Computed values

Crystal	Space group	System	Theory	Remark	Result
Au2Cu2In3Sn	Pmm2	+0.5% biaxial strain in the (001) plane	PW91	-	DOS near E_F (about ±0.2 eV) 0.337 states/eV per atom
Cu3MgO4	Cm	at 5 GPa	MACE-MPA-0 (machine-learned potential)	-	volume 11 Å3/atom
ordered Hf0.5Zr0.5N	P4/mmm	-	vdW-DF-C09	-	DOS near E_F (about ±0.2 eV) 0.293 states/eV per atom; ⟨v_F⟩ 10.71 10⁵ m/s
ordered MoSe1.5Te0.5	Imm2	-3% biaxial strain in the (010) plane	r²SCAN+rVV10	doubtful	electron band mass 0.48 m_0
BaSb2	P21/m	-	r2SCAN	-	lattice parameter a 5.218 Å; lattice constant b 4.412 Å; c-axis length 9.615 Å; D_calc 5.822 g/cc; avg. NN distance r_NN 3.126 Å; lattice parameter β (conventional cell) 101.0 deg
B4Fe4Nd	P42/n	-	PBE	-	lattice parameter a 7.053 Å; c-axis length 3.803 Å
AcI3	P63/m	-	r²SCAN+D4	-	calculated energy gap 3.3 eV
Cd2Mg2NiZn	F222	+2% uniaxial strain along [100]	vdW-DF2	-	volume 19 Å3/atom